Calculated properties

| formula | symmetry | system | theory | result |
|---|---|---|---|---|
| CrMnF6 | R-3 | - | PBEsol+DMFT | highest long-lived on-site d-electron moment in the paramagnetic (PM) phase 3.900 μB; largest equal-time local magnetic moment of any d shell 3.942 μB |
| Co3RuAg6Cu6 | No. 6 | - | PBEsol+DMFT | highest long-lived on-site d-electron moment in the paramagnetic (PM) phase 1.425 μB; largest equal-time local magnetic moment of any d shell 1.802 μB; QP mass enhancement 3.433 |
| TiTaAl | No. 194 | - | PBEsol+DMFT | highest long-lived on-site d-electron moment in the paramagnetic (PM) phase 0.000 μB; largest equal-time local magnetic moment of any d shell 1.634 μB; QP mass enhancement 1.076 |
| Ni8AgAu | P2/m | - | PBEsol+DMFT | highest long-lived on-site d-electron moment in the paramagnetic (PM) phase 0.411 μB; largest equal-time local magnetic moment of any d shell 1.044 μB; QP mass enhancement 2.683 |
| Fe5Cu2Ni | R-3m | - | PBEsol+DMFT | highest long-lived on-site d-electron moment in the paramagnetic (PM) phase 2.281 μB; largest equal-time local magnetic moment of any d shell 2.600 μB |
| MnTiBr6 | No. 148 | - | PBEsol+DMFT | highest long-lived on-site d-electron moment in the paramagnetic (PM) phase 4.836 μB; largest equal-time local magnetic moment of any d shell 4.852 μB |
| VSnS2Se2 | P-3m1 | on the lattice of NbSnS2Se2 | PBEsol+DMFT | highest long-lived on-site d-electron moment in the paramagnetic (PM) phase 0.896 μB; largest equal-time local magnetic moment of any d shell 1.970 μB; QP mass enhancement 1.866 |
| MgNb5O12 | C2 | - | PBEsol+DMFT | highest long-lived on-site d-electron moment in the paramagnetic (PM) phase 0.154 μB; largest equal-time local magnetic moment of any d shell 1.424 μB; QP mass enhancement 1.202 |
| CrFeNi6 | No. 123 | - | PBEsol+DMFT | highest long-lived on-site d-electron moment in the paramagnetic (PM) phase 2.553 μB; largest equal-time local magnetic moment of any d shell 2.825 μB |
| HfNi4Li | No. 216 | - | PBEsol+DMFT | highest long-lived on-site d-electron moment in the paramagnetic (PM) phase 0.089 μB; largest equal-time local magnetic moment of any d shell 1.014 μB; QP mass enhancement 1.419 |
| MgMn2O4 | No. 63 | - | PBEsol+DMFT | highest long-lived on-site d-electron moment in the paramagnetic (PM) phase 3.892 μB; largest equal-time local magnetic moment of any d shell 3.974 μB |
| Ni3Au3Ga2 | No. 47 | - | PBEsol+DMFT | highest long-lived on-site d-electron moment in the paramagnetic (PM) phase 0.082 μB; largest equal-time local magnetic moment of any d shell 0.983 μB; QP mass enhancement 1.360 |
| FeCuGa2 | No. 123 | - | PBEsol+DMFT | highest long-lived on-site d-electron moment in the paramagnetic (PM) phase 1.052 μB; largest equal-time local magnetic moment of any d shell 1.916 μB; QP mass enhancement 2.676 |
| RuWO5 | No. 15 | - | PBEsol+DMFT | highest long-lived on-site d-electron moment in the paramagnetic (PM) phase 1.358 μB; largest equal-time local magnetic moment of any d shell 1.887 μB |
| inverse Heusler Mn2CoGe | F-43m | -2.25% biaxial strain in the (001) plane, other dimensions held | PBEsol+DMFT | highest long-lived on-site d-electron moment in the paramagnetic (PM) phase 2.648 μB; largest equal-time local magnetic moment of any d shell 3.002 μB |
| PdS2F2 | No. 2 | - | PBEsol+DMFT | highest long-lived on-site d-electron moment in the paramagnetic (PM) phase 0.012 μB; largest equal-time local magnetic moment of any d shell 1.082 μB |